Crystal  Space group  System  Functional  Remark  Result  lab value
TaTi₃Si₄  Pmmm  W_Ta center, substituted fraction x = 1/4  vdW-DF-C09  doubtful: it includes the strain energy of another functional's geometry  energy of substitution 0.7 eV  -
Cu₂As  P4/nmm  (100) surface, t_film = 3.8 Å  DFT (PBEsol)  -  density of states N(E) averaged over approximately EF ± 0.2 eV 0.860 states/eV per atom  -
cubic nickel diphosphide  -  (001) surface, t_film = 8.1 Å  DFT (r2SCAN)  -  electron work function 5.1 eV  -
YIn₃  -  (111)-oriented film, around 10 angstroms thick, outermost indium swapped out for magnesium  r²SCAN+rVV10  -  electron work function 3.7 eV  -
phosphorus  -  Sb_P center in a sheet, doped with 3.12% antimony  DFT (r2SCAN)  doubtful  EA 4.3 eV  -
zirconium germanate  C2/m  (100) surface, t_film = 16.9 Å  HSE06@PBE  -  calculated Eg 5.3 eV  -
ordered Sn₀.₅Si₂.₅N₄  Pm  Snᵢ× center, 28-site supercell  HSE03  -  calculated largest gap near EF 2.209 eV; calculated electronic gap between occupied and empty levels 2.209 eV  -
LaScTe  P4/nmm  (100) surface, t_film = 11.1 Å  DFT (PBE)  -  nearest-neighbor distance averaged over all atoms 3.124 Å; slab thickness d between the centres of the outermost atoms 8.982 Å; shortest interatomic distance 3.023 Å  -
anti-NiAs-type niobium nitride  -  (112̄0) surface, t_film = 9.0 Å  DFT (PBE)  -  surface energy σ 2.5 J/m^2  -
CuAg2TaS2Te2  Cmm2  -  PET-OMat-S (machine-learned potential)  -  bulk modulus B 25 GPa  -
3R-MoS2  R3m  -  rev-vdW-DF2  -  CBM effective mass 0.64 m0  MoS2 (P63/mmc): electron mass = 0.85 m_e (approximate, electron-doped surface layer, density of order 1e13 cm-2, ARPES)
PbSnSeTe  R3m  (11-20) surface, 4.4 Å film  DFT (PBEsol)  -  nearest-neighbor distance averaged over all atoms 2.809 Å; slab thickness d between the centres of the outermost atoms 2.209 Å; shortest interatomic distance 2.728 Å  -